{"compound": "monoclinic Au3Sn6BiSb2 (gold tin bismuth antimonide)", "space_group": "C2/m", "system": "+0.75% uniaxial strain along [001]", "method": "HSE06", "cell volume per atom [Å³ per atom]": 26.0}
{"compound": "Zn2AsI", "space_group": "I-42d", "method": "GGA-PBEsol", "average electron effective mass [mₑ]": 0.10}
{"compound": "Sc2CuPd", "space_group": "Fm-3m", "system": "on the lattice of Sc2PtPd", "method": "r²SCAN", "D(E) averaged from about 0.2 eV below to about 0.2 eV above EF [states/eV per atom]": 0.683, "mean carrier speed at the Fermi energy [10⁵ m/s]": 5.383, "direction-averaged Drude plasma frequency [eV]": 5.803, "ρ × λ (directional average) [10⁻¹⁶ Ω m²]": 8.643}
{"compound": "trigonal BS (boron monosulfide)", "space_group": "P-3m1", "method": "rev-vdW-DF2", "enthalpy of formation [eV/atom]": -0.51}
{"compound": "tetragonal K2HgSnTe4 (potassium mercury tin telluride)", "space_group": "I-42m", "method": "PET-OMAD-S (machine-learned potential)", "single-crystal elastic constant C44 [GPa]": 4.61, "VRH Poisson's ratio": 0.300, "vL (polycrystal) [km s⁻¹]": 2.311, "speed of sound (shear waves, polycrystal) [km s⁻¹]": 1.236, "ΘD (elastic) [K]": 128.2}
{"compound": "orthorhombic ordered Si0.5Ge0.125Sn0.375", "space_group": "Cmm2", "system": "+3% biaxial strain in the (001) plane", "method": "TPSS", "D(E) averaged from about 0.2 eV below to about 0.2 eV above EF [states/eV per atom]": 0.031}
{"compound": "Zr5Co", "space_group": "P4/mmm", "system": "+3% shear strain between [100] and [001]", "method": "r²SCAN", "remark": "without LO-TO splitting", "highest-frequency Γ mode without LO–TO splitting [1/cm]": 206}
{"compound": "orthorhombic intermetallic RuIr3", "space_group": "Cmmm", "method": "HSEsol+SOC", "D(E) averaged from about 0.2 eV below to about 0.2 eV above EF [states/eV per atom]": 0.693, "mean carrier speed at the Fermi energy [10⁵ m/s]": 7.677}